- Cs3H2F (Cmcm, no. 63): GW (G₀W₀@PBEsol) 589 nm reflectivity 5.411 %, n(589 nm) 1.606, absorption index k at 589 nm 0.000, n(193 nm) 1.680, absorption index k at 193 nm 0.378